According to PBEsol on r2SCAN geometries, Ni diffusion via vacancies in cubic ruthenium monosilicide in Pm-3m (Si-site species + V_Si pair, chemical-potential range cut off by elemental precipitation or spontaneous vacancies, stability against other compounds not imposed) (remark: the same calculation in r2SCAN missed its lab check; may not be converged with the cell's size; diffusion in real samples may be far faster) has an activation energy for diffusion including vacancy formation in the ruthenium-rich limit of 3.14 eV and an activation energy for diffusion including vacancy formation in the silicon-rich limit of 4.06 eV.

At the r²SCAN level, Rh diffusion via vacancies in hexagonal Ti2AlC in P6_3/mmc (substituting for Al, as a complex with a vacant Al site) (remark: this method missed its lab check; diffusion in real samples may be far faster) shows an activation energy of diffusion with equilibrium vacancies, referenced to bulk Al of 3.70 eV.